DFT results

Si–O bond cleavage in SiF3-OSiH3 (SiO2 cluster model) by HF with acetic acid in aqueous solution, 3 additional explicit water molecules, 1 M preassociated etchant, associative pathway | ωB97M-V/C-PCM//B3LYP-D4 (remark: this method missed its lab check) | activation free energy at 25 °C (largest rise from the reactants or any earlier minimum): 38.7 kJ/mol | decadic logarithm of the Eyring–Polanyi rate per bond in s⁻¹ at 25 °C with the pre-formed etchant complex at 1 mol dm⁻³: 6.0
aqueous Si–N bond cleavage in Si(NH2)3-NHSiH3 (Si3N4 cluster model) by H2O with the assistance of HF, 3 additional explicit water molecules, 1 M etchant, associative mechanism | PBE0-D3(BJ)/SMD//B3LYP-D4 (remark: this method missed its lab check; ωB97M-V's Si-N barriers are far below those from measured etch rates) | activation free energy at 25 °C (largest rise from the reactants or any earlier minimum): 35.5 kJ/mol | log10 of the Eyring rate constant per bond (s⁻¹) at 25 °C and 1 M etchant: 6.6
reaction of the silicon oxynitride model cluster Si(NH2)(OH)2-OSiH3 with HF in water to break the Si–O bond, 1 M etchant, 3 more waters treated explicitly, associative channel, distinct from the lowest-lying path found | ωB97M-V/SMD//B3LYP-D4 (remark: this method missed its lab check) | activation free energy at 25 °C (largest rise from the reactants or any earlier minimum): 88.2 kJ/mol
aqueous-phase oxidation of the silicon–hydrogen bond in Si(OH)F2-H by peroxyacetic acid, 3 extra explicit H2O, [etchant] = 1 M, multistep oxidation pathway | DLPNO-CCSD(T)/CBS//B3LYP-D4 plus ωB97M-V/SMD solvation (remark: this method missed its lab check) | activation free energy at 25 °C (largest rise from the reactants or any earlier minimum): 84.2 kJ/mol | log10 of the Eyring rate constant per bond (s⁻¹) at 25 °C and 1 M etchant: -2.0
Sn(OH)3–OSn(OH)3 + H2O (aqueous Sn–O cleavage assisted by NH3, SnO2 cluster model), explicit solvation by 3 extra waters, 1 molar etchant, hydrolytic mechanism | r2SCAN-D4/SMD//B3LYP-D4 (remark: this method missed its lab check; the metal has fewer neighbors than in many solids, so may react far more easily than its film; the metal may hold too few waters; ωB97M-V's barriers on metals are below measured ones; forms with a further bridge, which can be much lower, were left out) | activation free energy at 25 °C (largest rise from the reactants or any earlier minimum): 35.1 kJ/mol | log10 of the Eyring rate constant per bond (s⁻¹) at 25 °C and 1 M etchant: 6.6
breaking of the silicon–silicon bond in SiH3-SiH3 (a molecular model of silicon) by the OH⁻ ion in water, 3 additional explicit water molecules, 1 M etchant, associative mechanism | LC-ωPBE-D3(BJ)/SMD//B3LYP-D4 (remark: this method missed its lab check) | activation free energy at 25 °C (largest rise from the reactants or any earlier minimum): 57.0 kJ/mol | log10 of the Eyring rate constant per bond (s⁻¹) at 25 °C and 1 M etchant: 2.8
Si–Si bond cleavage in the silicon cluster model SiH(SiH3)2-SiH3 by OH⁻ in the presence of N(CH3)4⁺ in aqueous solution, 3 additional explicit water molecules, 1 M preassociated etchant, associative pathway | ωB97M-V/SMD//B3LYP-D4 (remark: this method missed its lab check) | activation free energy at 25 °C (largest rise from the reactants or any earlier minimum): 52.0 kJ/mol | decadic logarithm of the Eyring–Polanyi rate per bond in s⁻¹ at 25 °C with the pre-formed etchant complex at 1 mol dm⁻³: 3.7
the aqueous cleavage of the Si-O bond of SiH3-OH by HF, 3 further explicit waters, etchant at 1 mol/L, associative path | LC-ωPBE-D3(BJ)/SMD//B3LYP-D4 (remark: this method missed its lab check) | activation free energy at 25 °C (largest rise from the reactants or any earlier minimum): 53.0 kJ/mol | log10 of the Eyring rate constant per bond (s⁻¹) at 25 °C and 1 M etchant: 3.5
splitting of the Si–Si bond of the SiGe model cluster SiH2(OH)-Si(GeH3)3 with water as both reactant and solvent, 3 additional explicit water molecules, pure water, associative pathway, not the lowest one found | r2SCAN-D4/SMD//B3LYP-D4 (remark: this method missed its lab check) | activation free energy at 25 °C (largest rise from the reactants or any earlier minimum): 81.2 kJ/mol
attack of aqueous NH3 on native silicon oxide (modeled by the Si(OSiH3)3-H cluster) with rupture of the Si–H bond, 1 M etchant, 3 more waters treated explicitly, associative channel, distinct from the lowest-lying path found | r2SCAN-D4/SMD//B3LYP-D4 (remark: this method missed its lab check) | activation free energy at 25 °C (largest rise from the reactants or any earlier minimum): 113.7 kJ/mol
aqueous cleavage of the Si-O bond of Si(CH=CH2)(OH)2-OSiH3 (a cluster model of a low-k film or a silane's monolayer) by HF with H3O⁺, reactants plus 3 explicit H2O, preformed etchant complex conc. 1 M, associative mechanism, alt. to lowest path found | LC-ωPBE-D3(BJ)/SMD//B3LYP-D4 (remark: this method missed its lab check) | activation free energy at 25 °C (largest rise from the reactants or any earlier minimum): 70.5 kJ/mol
OH⁻-induced splitting of the Ti–O bond in a water-solvated titanium silicate cluster (Ti(OH)3-OSi(OH)3), explicit solvation by 3 extra waters, 1 molar etchant, hydrolytic mechanism | ωB97M-V/SMD//B3LYP-D4 (remark: this method missed its lab check; the vibrations don't confirm a saddle; the metal has fewer neighbors than in many solids, so may react far more easily than its film; the metal may hold too few waters; ωB97M-V's barriers on metals are below measured ones; forms with a further bridge, which can be much lower, were left out) | activation free energy at 25 °C (largest rise from the reactants or any earlier minimum): 41.0 kJ/mol | log10 of the Eyring rate constant per bond (s⁻¹) at 25 °C and 1 M etchant: 5.6
Ga–O bond cleavage in the gallium silicate cluster model [Ga(OH)3–OSi(OH)3]⁻ by aqueous HF, 3 additional explicit water molecules, 1 M etchant, pathway in which the metal first binds the incoming group | ωB97M-V/SMD//B3LYP-D4 (remark: this method missed its lab check; the metal has fewer neighbors than in many solids, so may react far more easily than its film; the metal may hold too few waters; ωB97M-V's barriers on metals are below measured ones; forms with a further bridge, which can be much lower, were left out) | activation free energy at 25 °C (largest rise from the reactants or any earlier minimum): 56.7 kJ/mol | log10 of the Eyring rate constant per bond (s⁻¹) at 25 °C and 1 M etchant: 2.9
aqueous cleavage of the Ge-Ge bond of GeH2(GeH3)-GeH3 (a cluster model of germanium) by two HF, adduct-free direct pathway, 1 M etchant as a preformed complex, 3 added explicit waters | ωB97M-V/C-PCM//B3LYP-D4 (remark: this method missed its lab check; ωB97M-V's barriers for Ge and SiGe are far above those from measured etch rates) | activation free energy at 25 °C (largest rise from the reactants or any earlier minimum): 179.9 kJ/mol | decadic logarithm of the Eyring–Polanyi rate per bond in s⁻¹ at 25 °C with the pre-formed etchant complex at 1 mol dm⁻³: -18.7
aqueous cleavage of the Si-Si bond of Si(SiH3)(PH2)(OH)-SiH3 (a cluster model of silicon with phosphorus) by HF, 1 M etchant, 3 more waters treated explicitly, associative channel, distinct from the lowest-lying path found | ωB97M-V/SMD//B3LYP-D4 (remark: this method missed its lab check) | activation free energy at 25 °C (largest rise from the reactants or any earlier minimum): 97.3 kJ/mol
HCl-induced splitting of the Si–N bond in a water-solvated silicon nitride cluster (Si(NHSiH3)2F-NHSiH3), 3 additional explicit water molecules, 1 M preassociated etchant, associative pathway | ωB97M-V/C-PCM//B3LYP-D4 (remark: this method missed its lab check; ωB97M-V's Si-N barriers are far below those from measured etch rates) | free energy of activation ΔG_act (25 °C, max. rise from reactants or any prior minimum, even off-path): 83.0 kJ/mol | decadic logarithm of the Eyring–Polanyi rate per bond in s⁻¹ at 25 °C with the pre-formed etchant complex at 1 mol dm⁻³: -1.7
aqueous cleavage of the Si-N bond of Si(OSi(OH)3)(OH)2-NHSiH3 (a cluster model of nitride with silica on it) by HF2⁻, 3 additional explicit water molecules, 1 M etchant, associative mechanism | r2SCAN-D4/SMD//B3LYP-D4 (remark: this method missed its lab check; ωB97M-V's Si-N barriers are far below those from measured etch rates) | activation free energy at 25 °C (largest rise from the reactants or any earlier minimum): 38.5 kJ/mol | log10 of the Eyring rate constant per bond (s⁻¹) at 25 °C and 1 M etchant: 6.0
aqueous cleavage of the As-O bond of As(OH)2-OAs(OH)2 (a cluster model of the native oxide of a III-V compound of As) by acid hydrolysis with H3O⁺, 3 additional explicit water molecules, 1 M etchant, associative mechanism | PBE0-D3(BJ)/SMD//B3LYP-D4 (remark: this method missed its lab check; probably too high, as the hydronium must stay beside the bond) | activation free energy at 25 °C (largest rise from the reactants or any earlier minimum): 59.0 kJ/mol | log10 of the Eyring rate constant per bond (s⁻¹) at 25 °C and 1 M etchant: 2.5
Ge(OH)3-H oxidation at the Ge-H bond (oxidant: HO2⁻, solvent: water), 3 extra explicit H2O, [etchant] = 1 M, multistep oxidation pathway | r2SCAN-D4/SMD//B3LYP-D4 (remark: this method missed its lab check; ωB97M-V's barriers for Ge and SiGe are far above those from measured etch rates) | activation free energy at 25 °C (largest rise from the reactants or any earlier minimum): 52.0 kJ/mol | log10 of the Eyring rate constant per bond (s⁻¹) at 25 °C and 1 M etchant: 3.7
Si–O bond cleavage in Si(OSiH3)2F-OSiH3 (a cluster model of SiO2) by HCl in aqueous solution, 3 additional explicit water molecules, 1 M preassociated etchant, direct pathway without an adduct, not the lowest pathway found | ωB97M-V/C-PCM//B3LYP-D4 (remark: this method missed its lab check) | activation free energy at 25 °C (largest rise from the reactants or any earlier minimum): 90.9 kJ/mol
wet-etch reaction in which aqueous HF2⁻ breaks the Si-Si bond of silicon modeled as a Si(SiH3)2F-SiH3 cluster, 3 additional explicit water molecules, 1 M etchant, associative mechanism | ωB97M-V/SMD//B3LYP-D4 (remark: this method missed its lab check; B3LYP-D4 and ωB97M-V disagree, so the saddle may be misplaced) | activation free energy at 25 °C (largest rise from the reactants or any earlier minimum): 72.9 kJ/mol | log10 of the Eyring rate constant per bond (s⁻¹) at 25 °C and 1 M etchant: 0.0 | log_10 of the per-bond second-order Eyring rate constant (M⁻¹ s⁻¹) at 25 °C in the dilute limit: 0.0
the aqueous cleavage of the Si-As bond of SiH2(OH)-AsH2 (a cluster model of arsenic-doped silicon) by HF, 3 further explicit waters, etchant at 1 mol/L, associative path | LC-ωPBE-D3(BJ)/SMD//B3LYP-D4 (remark: this method missed its lab check) | activation free energy at 25 °C (largest rise from the reactants or any earlier minimum): 54.4 kJ/mol | log10 of the Eyring rate constant per bond (s⁻¹) at 25 °C and 1 M etchant: 3.3
Ge–Si bond cleavage in Ge(GeH3)2(OH)-SiH3 (a cluster model of SiGe) by OH⁻ in aqueous solution, 3 additional explicit water molecules, 1 M etchant, associative mechanism | LC-ωPBE-D3(BJ)/SMD//B3LYP-D4 (remark: this method missed its lab check; ωB97M-V's barriers for Ge and SiGe are far above those from measured etch rates) | activation free energy at 25 °C (largest rise from the reactants or any earlier minimum): 99.2 kJ/mol | log10 of the Eyring rate constant per bond (s⁻¹) at 25 °C and 1 M etchant: -4.6
aqueous cleavage of the Ge-F bond of [GeF5-F]²⁻ by water (helped by HF), 3 further explicit waters, etchant at 1 mol/L, an alternative to the lowest path found, dissociative path | ωB97M-V/C-PCM//B3LYP-D4 (remark: this method missed its lab check; continuum solvation is poor at so high a charge) | activation free energy at 25 °C (largest rise from the reactants or any earlier minimum): 87.5 kJ/mol
reaction in which H2O2 in water oxidizes the germanium–silicon bond of the SiGe model cluster GeHF2-SiH3, extra explicit H2O: 3, etchant: 1 mol/L, path: alternative to lowest found, mechanism: multistep oxidation | LC-ωPBE-D3(BJ)/SMD//B3LYP-D4 (remark: this method missed its lab check; rough, as a constrained structure stands in for a saddle; ωB97M-V's barriers for Ge and SiGe are far above those from measured etch rates) | activation free energy at 25 °C (largest rise from the reactants or any earlier minimum): 131.1 kJ/mol
the aqueous cleavage of the Si-C bond of SiF3-CH3 (a cluster model of a low-k organosilicate) by acid hydrolysis with H3O⁺, 2 further explicit waters, etchant at 1 mol/L, associative path | LC-ωPBE-D3(BJ)/SMD//B3LYP-D4 (remark: this method missed its lab check; probably too high, as the hydronium must stay beside the bond) | activation free energy at 25 °C (largest rise from the reactants or any earlier minimum): 182.4 kJ/mol | log10 of the Eyring rate constant per bond (s⁻¹) at 25 °C and 1 M etchant: -19.2
the aqueous cleavage of the Si-N bond of SiH2(NH2)-NHSiH3 (a cluster model of hydrogen-rich nitride or polysilazane) by F⁻, 3 further explicit waters, etchant at 1 mol/L, an alternative to the lowest path found, associative path | PBE0-D3(BJ)/SMD//B3LYP-D4 (remark: this method missed its lab check; rough, as a constrained structure stands in for a saddle; ωB97M-V's Si-N barriers are far below those from measured etch rates) | activation free energy at 25 °C (largest rise from the reactants or any earlier minimum): 69.4 kJ/mol
aqueous cleavage of the Si-O bond of Si(CH3)3-OSi(OH)3 (a cluster model of a silylated oxide or low-k film) by water, extra explicit H2O: 3, medium: pure water, mechanism: direct with no adduct | PBE0-D3(BJ)/SMD//B3LYP-D4 (remark: this method missed its lab check) | activation free energy at 25 °C (largest rise from the reactants or any earlier minimum): 150.3 kJ/mol | log₁₀(k_TST/s⁻¹) per bond (pure H₂O, 25 °C): -13.5
splitting of the silicon model compound SiH2(OH)-SiH2SiH3 at the Si-Si bond by the F⁻ anion in water, 3 additional explicit water molecules, 1 M etchant, associative mechanism | DLPNO-CCSD(T)/CBS//B3LYP-D4 plus ωB97M-V/SMD solvation (remark: this method missed its lab check) | activation free energy at 25 °C (largest rise from the reactants or any earlier minimum): 53.5 kJ/mol | log10 of the Eyring rate constant per bond (s⁻¹) at 25 °C and 1 M etchant: 3.4
reaction in which Cl2 oxidizes the Si-Si bond of the silicon model cluster Si(SiH3)2(OH)-SiH3 in water, concerted oxidation with 3 additional explicit waters, etchant concentration 1 mol L⁻¹ | LC-ωPBE-D3(BJ)/SMD//B3LYP-D4 (remark: this method missed its lab check) | activation free energy at 25 °C (largest rise from the reactants or any earlier minimum): 84.3 kJ/mol | log10 of the Eyring rate constant per bond (s⁻¹) at 25 °C and 1 M etchant: -2.0
the aqueous cleavage of the Si-O bond of Si(CH3)2-O in the ring Si(CH3)2O(SiH2O)2 (a cluster model of a low-k organosilicate) by acid hydrolysis with H3O⁺, 3 further explicit waters, etchant at 1 mol/L, direct path with no adduct | ωB97M-V/SMD//B3LYP-D4 (remark: this method missed its lab check; probably too high, as the hydronium must stay beside the bond) | activation free energy at 25 °C (largest rise from the reactants or any earlier minimum): 100.3 kJ/mol | log10 of the Eyring rate constant per bond (s⁻¹) at 25 °C and 1 M etchant: -4.8 | log_10 of the per-bond second-order Eyring rate constant (M⁻¹ s⁻¹) at 25 °C in the dilute limit: -4.8
solution-phase oxidation by HO2⁻ of the Ge–Si linkage in Ge(SiH3)F2–SiH3 (a cluster mimicking SiGe, with water as solvent), 3 extra explicit H2O, [etchant] = 1 M, multistep oxidation pathway | r2SCAN-D4/SMD//B3LYP-D4 (remark: this method missed its lab check; ωB97M-V's barriers for Ge and SiGe are far above those from measured etch rates) | free energy of activation ΔG_act (25 °C, max. rise from reactants or any prior minimum, even off-path): 54.4 kJ/mol | log10 of the Eyring rate constant per bond (s⁻¹) at 25 °C and 1 M etchant: 3.3